crystal; space group; functional; result
MgAu2; C2/m, #12; r2SCAN; ρλ along the worst axis 11.5 ×10⁻¹⁶ Ω m²
Zr2Co2Sn; Cmmm, #65; r2SCAN; ρλ along the worst axis 33.3 ×10⁻¹⁶ Ω m²
SrIrGe2; Cmcm, #63; r2SCAN; ρλ along the worst axis 26.9 ×10⁻¹⁶ Ω m²
Y4Pt2Zn5; P2/m, #10; r2SCAN; ρλ along the worst axis 20.3 ×10⁻¹⁶ Ω m²
Ir2NiGe; Fmmm, #69; r2SCAN; ρλ along the worst axis 35.2 ×10⁻¹⁶ Ω m²
Nb4FeGe; P4/mcc, #124; r2SCAN; ρλ along the worst axis 27.6 ×10⁻¹⁶ Ω m²
Sc3RuZn2; Cmmm, #65; r2SCAN; ρλ along the worst axis 31.2 ×10⁻¹⁶ Ω m²
ErCoC2; Amm2, #38; r2SCAN; ρλ along the worst axis 31.8 ×10⁻¹⁶ Ω m²
BiInRuO6; P-31c, #163; r2SCAN; "ρλ along the worst axis 88.4 ×10⁻¹⁶ Ω m²; current spin polarization 28 %"
Y8Al3Ge9; C2/m, #12; r2SCAN; ρλ along the worst axis 39.7 ×10⁻¹⁶ Ω m²
Ca7Sn3O2; Cmmm; r2SCAN; ρλ along the worst axis 118 ×10⁻¹⁶ Ω m²
ScHf2Rh4Zn; R-3m; r2SCAN; ρλ along the worst axis 12.8 ×10⁻¹⁶ Ω m²
PtAg6Au; P4/mmm, #123; r2SCAN; ρλ along the worst axis 13.5 ×10⁻¹⁶ Ω m²
BaMg2Pd3; P6/mmm, #191; r2SCAN; ρλ along the worst axis 26.3 ×10⁻¹⁶ Ω m²
Y6P2Te3Se; C2/m, #12; r²SCAN+rVV10; ρλ along the worst axis 58.6 ×10⁻¹⁶ Ω m²
La2Mg3Ni2Al; Cm, #8; r2SCAN; ρλ along the worst axis 45.9 ×10⁻¹⁶ Ω m²